First-principles data

According to mBEEF, the Cᵢ⁰ defect in Pt₆AuIn (space group P4/mmm) (periodic cell with 32 atoms) has an electronic DOS in a window of about ±0.4 eV centered on the Fermi energy of 0.785 states/eV per atom.
At the DFT-PBEsol level, P substituting for Se in In2TeSe (space group R-3m) (14.3% P) shows an electronic DOS in a window of about ±0.4 eV centered on the Fermi energy of 0.426 states/eV per atom.
According to DFT-r2SCAN, Mg₄YAg (001) (space group Pmma) (film thickness 15.3 Å) has an electronic DOS in a window of about ±0.2 eV centered on the Fermi energy of 0.585 states/eV per atom.
At the DFT-r2SCAN level, the Fe_Mo defect in Nb₂TiMoC₄ (space group I4̄m2) (1 out of 4) shows a unit-cell edge length a of 4.412 Å, a length of lattice vector c of 8.811 Å, a ⟨dNN⟩ (dopant site, 6-fold coordination) of 2.208 Å and a change in average atomic volume of -0.145 %.
According to DFT-PBEsol, the Na_Nb defect in A15 Nb₃Te (1 out of 24) has a substitution energy of 2.60 eV.
At the DFT-PBEsol level, K₂IrO₄ (space group C2/m) shows a magnetic moment per atom of 0.14 μ_B/atom.
According to DFT-HSE06, a (100) film of MgLa2P2 (about 12 Å thick (on the ordered crystal's own axes)) has an electronic DOS in a window of about ±0.2 eV centered on the Fermi energy of 0.325 states/eV per atom.
At the OFR2 level, Cd₃Hg₂S₃Se₂ (space group C2) (remark: doubtful: the gap is so narrow that the bands may be inverted) shows a mh* (harmonic average over directions) of 0.108 m0.